DFT results

## P1 Sn1 Zr2 [P6_3/mmc, hexagonal]
PET-OMat-S (machine-learned potential) results
min. optical phonon freq. at Γ (imag. as negative): 69.49 cm⁻¹

## gray As [R-3m], +2% uniaxial strain along [1-100]
PET-OMAD-S+D3(BJ) (machine-learned potential) results
remark: doubtful: it relaxed to a cell whose proportions differ from the given one's by over 8%
min. optical phonon freq. at Γ (imag. as negative): 129.7 cm⁻¹

## Au3 Cu3 Pt2 [Pm, monoclinic], ordering with Pm symmetry, 43% of pairs unlike
SevenNet-0 (machine-learned potential) results
min. optical phonon freq. at Γ (imag. as negative): 26.80 cm⁻¹

## Pt2Cu3 [R-3m]
PET-OMat-S (machine-learned potential) results
min. optical phonon freq. at Γ (imag. as negative): 44.99 cm⁻¹

## C10H4Cl5NO2S [P-1, triclinic]
r2SCAN+D3(BJ) results
min. optical phonon freq. at Γ (imag. as negative): 30.63 cm⁻¹

## Ga3 In3 P1 Sb5 [Pmm2, orthorhombic]
PET-OMAD-S (machine-learned potential) results
min. optical phonon freq. at Γ (imag. as negative): 36.81 cm⁻¹

## La1 O4 Sc1 Sr1 [I4mm, tetragonal]
r²SCAN results
min. optical phonon freq. at Γ (imag. as negative): -46.01 cm⁻¹
average ε_∞: 4.283
direction-averaged n(0): 2.070
Δn (n_e − n_o): 0.035

## As2 Nb1 Sb2 Zr3 [P-6m2, hexagonal]
SevenNet-0 (machine-learned potential) results
min. optical phonon freq. at Γ (imag. as negative): 33.32 cm⁻¹

## C6H10N2O4 [Ibam], at 1.5 GPa
rVV10 results
min. optical phonon freq. at Γ (imag. as negative): 79.21 cm⁻¹

## MoCoGaC [P-3m1]
PET-OMat-S (machine-learned potential) results
min. optical phonon freq. at Γ (imag. as negative): 71.78 cm⁻¹

## Cu2 Fe3 Ir3 [Cmmm, orthorhombic]
PET-OMat-S (machine-learned potential) results
min. optical phonon freq. at Γ (imag. as negative): 91.56 cm⁻¹

## Mg3Y3CuSi2 [P-62m]
GGA-PBEsol results
min. optical phonon freq. at Γ (imag. as negative): 116.5 cm⁻¹

## Y6As5S [C2/m]
SevenNet-0 (machine-learned potential) results
min. optical phonon freq. at Γ (imag. as negative): 84.85 cm⁻¹

## CH6BF4N3 [R3m]
PBEsol+D3(BJ) results
min. optical phonon freq. at Γ (imag. as negative): 86.17 cm⁻¹

## Cr5 Mo6 Nb1 [Immm, orthorhombic]
PET-OMat-S (machine-learned potential) results
min. optical phonon freq. at Γ (imag. as negative): 135.8 cm⁻¹

## Co2 In1 Nb2 [P4/mbm, tetragonal]
SevenNet-0 (machine-learned potential) results
min. optical phonon freq. at Γ (imag. as negative): 46.35 cm⁻¹

## Ti2Pd7 [C2/m]
MACE-MPA-0 (machine-learned potential) results
min. optical phonon freq. at Γ (imag. as negative): -99.94 cm⁻¹

## Sc5Ag4Sn [P4/mmm]
MACE-MPA-0 (machine-learned potential) results
min. optical phonon freq. at Γ (imag. as negative): 43.22 cm⁻¹

## Ca1 Co2 O3 [Cmmm, orthorhombic]
MACE-MPA-0 (machine-learned potential) results
min. optical phonon freq. at Γ (imag. as negative): -70.63 cm⁻¹

## IrPd3Ni [Cm]
MACE-MPA-0 (machine-learned potential) results
min. optical phonon freq. at Γ (imag. as negative): 103.2 cm⁻¹

## Pb3 S4 Zn1 [P-43m, cubic]
MACE-MPA-0 (machine-learned potential) results
min. optical phonon freq. at Γ (imag. as negative): 28.83 cm⁻¹

## As3 In7 N1 P3 [R3m, rhombohedral]
MACE-MPA-0 (machine-learned potential) results
min. optical phonon freq. at Γ (imag. as negative): 25.45 cm⁻¹

## Au2 Ba1 Se4 Si1 [I222, orthorhombic]
GGA-PBEsol results
min. optical phonon freq. at Γ (imag. as negative): 23.79 cm⁻¹

## C3H12GaN [R3m, rhombohedral]
rVV10 results
remark: doubtful: two programs disagree under rVV10
min. optical phonon freq. at Γ (imag. as negative): -71.41 cm⁻¹